Calculated properties

Calculations on Rb$_{3}$P$_{6}$N$_{11}$ in #213 (T/K = 300) with r²SCAN yield an ω at 50% κ$_{ph}$ accumulation (100 nm grains) of 169 cm-1 and an ω at 90% κ$_{ph}$ accumulation (100 nm grains) of 556 cm-1.
With r²SCAN, we obtain for IrZnAsO$_{6}$ in #163 (T/K = 300) an ω at 50% κ$_{ph}$ accumulation (100 nm grains) of 81 cm-1 and an ω at 90% κ$_{ph}$ accumulation (100 nm grains) of 256 cm-1.
Calculations on ZrZnSr$_{2}$S$_{5}$ in #36 (T/K = 300) with r²SCAN yield an ω at 50% κ$_{ph}$ accumulation (100 nm grains) of 65 cm-1 and an ω at 90% κ$_{ph}$ accumulation (100 nm grains) of 158 cm-1.
With r²SCAN, we obtain for Bi2CuO4 in I4cm (at 600 K) an ω at 50% κ$_{ph}$ accumulation (100 nm grains) of 44 cm-1 and an ω at 90% κ$_{ph}$ accumulation (100 nm grains) of 266 cm-1.
Calculations on Al$_{2}$MnTe$_{4}$ in #121 (T/K = 600) with r²SCAN+rVV10 yield an ω at 50% κ$_{ph}$ accumulation (100 nm grains) of 45 cm-1 and an ω at 90% κ$_{ph}$ accumulation (100 nm grains) of 85 cm-1.
With r²SCAN+rVV10, we obtain for LiCaBi in Pnma (at 600 K) an ω at 50% κ$_{ph}$ accumulation (100 nm grains) of 43 cm-1 and an ω at 90% κ$_{ph}$ accumulation (100 nm grains) of 76 cm-1.
With r²SCAN+rVV10, we obtain for Al$_{2}$SiTe in #122 (T/K = 300) an ω at 50% κ$_{ph}$ accumulation (100 nm grains) of 67 cm-1 and an ω at 90% κ$_{ph}$ accumulation (100 nm grains) of 149 cm-1.
With r²SCAN, we obtain for NpNa$_{4}$O$_{5}$ in #87 (T/K = 300) an ω at 50% κ$_{ph}$ accumulation (100 nm grains) of 72 cm-1 and an ω at 90% κ$_{ph}$ accumulation (100 nm grains) of 437 cm-1.
Calculations on Mg6NiMnO8 in P4/mmm (at 300 K) with r²SCAN+U yield an ω at 50% κ$_{ph}$ accumulation (100 nm grains) of 168 cm-1 and an ω at 90% κ$_{ph}$ accumulation (100 nm grains) of 350 cm-1.
Calculations on ZrNI in R-3m (at 600 K) with r²SCAN+rVV10 yield an ω at 50% κ$_{ph}$ accumulation (100 nm grains) of 74 cm-1 and an ω at 90% κ$_{ph}$ accumulation (100 nm grains) of 164 cm-1.
With r²SCAN, we obtain for ZnLiP in #216 (T/K = 300) an ω at 50% κ$_{ph}$ accumulation (100 nm grains) of 73 cm-1 and an ω at 90% κ$_{ph}$ accumulation (100 nm grains) of 121 cm-1.
With r²SCAN, we obtain for Mo$_{3}$FeS$_{4}$ in #2 (T/K = 600) an ω at 50% κ$_{ph}$ accumulation (100 nm grains) of 59 cm-1 and an ω at 90% κ$_{ph}$ accumulation (100 nm grains) of 228 cm-1.
With r²SCAN, we obtain for orthorhombic BaSi2 in Pnma (at 600 K) an ω at 50% κ$_{ph}$ accumulation (100 nm grains) of 37 cm-1 and an ω at 90% κ$_{ph}$ accumulation (100 nm grains) of 82 cm-1.
Calculations on LaHO in P4/nmm (at 600 K) with r²SCAN yield an ω at 50% κ$_{ph}$ accumulation (100 nm grains) of 67 cm-1 and an ω at 90% κ$_{ph}$ accumulation (100 nm grains) of 136 cm-1.
With r²SCAN, we obtain for SiC in #186 (T/K = 300) an ω at 50% κ$_{ph}$ accumulation (100 nm grains) of 300 cm-1 and an ω at 90% κ$_{ph}$ accumulation (100 nm grains) of 458 cm-1.
Calculations on VHf$_{2}$Ba$_{3}$O$_{9}$ in #12 (T/K = 600) with r²SCAN+U yield an ω at 50% κ$_{ph}$ accumulation (100 nm grains) of 87 cm-1 and an ω at 90% κ$_{ph}$ accumulation (100 nm grains) of 293 cm-1.
With r²SCAN+rVV10, we obtain for cubic Rb$_{2}$Se (T/K = 300) an ω at 50% κ$_{ph}$ accumulation (100 nm grains) of 42 cm-1 and an ω at 90% κ$_{ph}$ accumulation (100 nm grains) of 78 cm-1.
With r²SCAN, we obtain for LaVO4 in P21/c (at 300 K) an ω at 50% κ$_{ph}$ accumulation (100 nm grains) of 61 cm-1 and an ω at 90% κ$_{ph}$ accumulation (100 nm grains) of 350 cm-1.
Calculations on SnCrPtO$_{6}$ in #102 (T/K = 300) with r²SCAN yield an ω at 50% κ$_{ph}$ accumulation (100 nm grains) of 107 cm-1 and an ω at 90% κ$_{ph}$ accumulation (100 nm grains) of 211 cm-1.
With r²SCAN, we obtain for K2Ag2GeS4 in Fddd (at 300 K) an ω at 50% κ$_{ph}$ accumulation (100 nm grains) of 41 cm-1 and an ω at 90% κ$_{ph}$ accumulation (100 nm grains) of 272 cm-1.
Calculations on Cu2FeSn3S8 in R-3m (at 600 K) with r²SCAN yield an ω at 50% κ$_{ph}$ accumulation (100 nm grains) of 46 cm-1 and an ω at 90% κ$_{ph}$ accumulation (100 nm grains) of 135 cm-1.
With r²SCAN+U, we obtain for NiTeO$_{4}$ in #14 (T/K = 600) an ω at 50% κ$_{ph}$ accumulation (100 nm grains) of 108 cm-1 and an ω at 90% κ$_{ph}$ accumulation (100 nm grains) of 233 cm-1.
Calculations on MnLa$_{6}$Ge$_{2}$S$_{14}$ in #143 (T/K = 300) with r²SCAN yield an ω at 50% κ$_{ph}$ accumulation (100 nm grains) of 43 cm-1 and an ω at 90% κ$_{ph}$ accumulation (100 nm grains) of 81 cm-1.
Calculations on ScCoCa$_{3}$O$_{6}$ in #167 (T/K = 300) with r²SCAN+U yield an ω at 50% κ$_{ph}$ accumulation (100 nm grains) of 128 cm-1 and an ω at 90% κ$_{ph}$ accumulation (100 nm grains) of 348 cm-1.